crystal; symmetry; case; theory; remark; result; experiment
In2SeS; P63mc; two-dimensional (2D) nanosheet, 1 layer; r2SCAN+D3(BJ); doubtful; ionization potential 6.58 eV; -
InI; Cmcm; -; PBE0@PBE; -; theoretical band gap 1.88 eV; -
WMoGe2Si2; C2/m; -; PBEsol; -; lowest optical phonon at the zone centre (negative if imaginary) 133.0 cm⁻¹; -
PbCdSeTe(11-20) slab; R3m; 8.5 Å film; HSE06; -; theoretical smallest direct gap 2.132 eV; -
Ge3Si7; Imm2; -; r²SCAN; -; bulk modulus 90 GPa; -
BaGaAu4; P6/mmm; -; PBE; -; density of states within about 0.4 eV of the Fermi level 0.302 states/eV per atom; -
Ti2N2ClBr; -; neutral Br_{Cl} defect in a sheet, 24-atom cell; PBEsol; doubtful; electron affinity 5.66 eV; -
W2MoN3; Amm2; neutral Mo-on-W antisite (site 2 of 2), 30-atom cell, from the pure elements; LDA; doubtful: it includes the strain energy of another functional's geometry; formation energy -0.50 eV; -
CdZnSe2(11-20) slab; R3m; 6.1 Å film; revPBE; -; ionization potential 5.49 eV; -
HfZr2TiS6O2; C2; -; MACE-MPA-0+D3(BJ) (machine-learned potential); doubtful: the cell and its end members may not have kept one structure; energy of mixing from HfZr2TiO8 and HfZr2TiS8 in the C222 structure 213.7 meV/atom; -
GaAlNAs(11-20) slab; P3m1; 7.1 Å film; PBEsol; -; theoretical band gap 0.85 eV; -
LiNbO2(11-20) slab; P63/mmc; 7.3 Å film; PBE; -; surface energy 2.13 J/m2; -
AlAs; -; (10-10)-oriented film, about 14 Å thick, with N for the outermost As; HSE06; -; ionization potential 5.14 eV; -
beta-tin Si(001) slab; -; 5.3 Å film; BLYP; doubtful: it includes the strain energy of another functional's geometry; surface energy 0.26 J/m2; Si (Fd-3m): surface energy 1.24 J/m² (single crystal, solid-vapour)
delafossite PdCoO2(11-20) slab; -; 8.6 Å film; PBEsol; doubtful: it includes the strain energy of another functional's geometry; surface energy 1.80 J/m2; -
HfZr2N3(10-10) slab; P-3m1; 11.1 Å film; PBEsol; -; "mean distance to the nearest neighbour 2.164 Å; distance between the film's outermost nuclei 9.804 Å; shortest distance between two atoms 2.018 Å"; -
MnSbS2Br; C2/m; -; PBEsol; -; largest spin moment on one atom 4.313 μB; -
NiFe; P4/mmm; (110) surface, 6.9 Å film; PBEsol; -; "mean distance to the nearest neighbour 2.401 Å; distance between the film's outermost nuclei 5.203 Å; shortest distance between two atoms 2.380 Å"; -
3R-NbS2; -; -; r2SCAN+rVV10; -; volume 19.6 Å³/atom; -
TiGeSi(110) slab; F222; 8.4 Å film; LDA; -; density of states within about 0.2 eV of the Fermi level 0.577 states/eV per atom; -
Al2O3; R-3; Sn_{Al} defect (site 1 of 3), 1 in 16; revTPSS; -; "net spin moment of the cell 0.926 μB; largest spin moment on one atom 0.311 μB"; -
V3CrO8; Cmmm; Ta substituting for V (site 2 of 2), 1 in 6; r²SCAN; -; "density of states within about 0.4 eV of the Fermi level 0.277 states/eV per atom; spin polarisation near the Fermi level 99.55 %; net spin moment of the cell 10 μB; largest spin moment on one atom 2.191 μB"; -
CaCd2C3N6; C2/m; (010) surface, 16.0 Å film; LDA; -; theoretical smallest direct gap 2.613 eV; -
Mg2ZnCl6; C2/m; two-dimensional (2D) nanosheet, 1 layer; PBE+D3; -; ionization potential 7.90 eV; -